Simulation summary

When MgLa2SiO6 (C2/m) (in the unit cell of MgLa2TiO6) is calculated with DFT (PBEsol), the minimum optical phonon frequency ω_min at the Γ point (imaginary modes negative) is 41.02 1/cm, the mean electronic dielectric constant ε_∞ is 4.698 and the long-wavelength refractive index n_∞ averaged over polarisation directions is 2.167.

We ran DFT (r2SCAN) on Mg4VPAs6 (Cm) and found that its minimum optical phonon frequency ω_min at the Γ point (imaginary modes negative) is 46.15 1/cm.

When Al2SeSBr2 (P-1) is calculated with r2SCAN+D3(BJ), the minimum optical phonon frequency ω_min at the Γ point (imaginary modes negative) is 44.42 1/cm.

When Pt7Au (Fm-3m) is calculated with N12, the minimum optical phonon frequency ω_min at the Γ point (imaginary modes negative) is 79.34 1/cm.

When BaCdH2O2At2 (Cm) is calculated with DFT (r2SCAN), the minimum optical phonon frequency ω_min at the Γ point (imaginary modes negative) is 30.13 1/cm.

We ran DFT (PBEsol) on Ti2MoAl (P4/mmm) and found that its minimum optical phonon frequency ω_min at the Γ point (imaginary modes negative) is 174.0 1/cm, its phonon resistivity ρ_ph perpendicular to c at T = 300 K is 22.70 uOhm cm, its c-axis ρ_e-ph at 300 K is 39.14 uOhm cm, its λ_e-ph is 0.456 and its electron MFP at 300 K is 5.122 nm.

We ran DFT (PBEsol) on Ga2AlAsSb2 (P3m1) (ε = +2.25% along [0001], all other strain components zero) and found that its minimum optical phonon frequency ω_min at the Γ point (imaginary modes negative) is 44.57 1/cm.

We ran DFT (PBEsol) on Sr4AsI5 (C2/m) and found that its minimum optical phonon frequency ω_min at the Γ point (imaginary modes negative) is 25.59 1/cm.

We ran DFT (r2SCAN) on CaScCu2Pb2 (P-3m1) (+1.5% biaxial strain in the (0001) plane) and found that its minimum optical phonon frequency ω_min at the Γ point (imaginary modes negative) is 60.04 1/cm.

When Y3Fe2Zn (P4/mmm) is calculated with DFT (r2SCAN), the minimum optical phonon frequency ω_min at the Γ point (imaginary modes negative) is 56.29 1/cm.

When MoSi2-type Au2Al ((001) in-plane biaxial strain of +1%) is calculated with PBEsol+SOC, the minimum optical phonon frequency ω_min at the Γ point (imaginary modes negative) is 94.04 1/cm.

When CsBe4P3 (P4/mmm) is calculated with DFT (r2SCAN), the minimum optical phonon frequency ω_min at the Γ point (imaginary modes negative) is 72.43 1/cm.

We ran PET-OMat-S (machine-learned potential) on Ge3Pb3C2 (Pmm2) and found that its minimum optical phonon frequency ω_min at the Γ point (imaginary modes negative) is -33.54 1/cm.

We ran hybrid DFT (HSE06) on Zr4CN (Cmmm) ((010) in-plane biaxial strain of -1%) and found that its minimum optical phonon frequency ω_min at the Γ point (imaginary modes negative) is 73.54 1/cm.

When kotulskite (PdTe) (P6_3/mmc) (-0.75% [0001] uniaxial strain) is calculated with hybrid DFT (HSE06), the minimum optical phonon frequency ω_min at the Γ point (imaginary modes negative) is 75.61 1/cm.

When Pb2SnSTe2 (P3m1) ((0001) in-plane biaxial strain of -1.6%) is calculated with DFT (LDA), the minimum optical phonon frequency ω_min at the Γ point (imaginary modes negative) is 19.46 1/cm.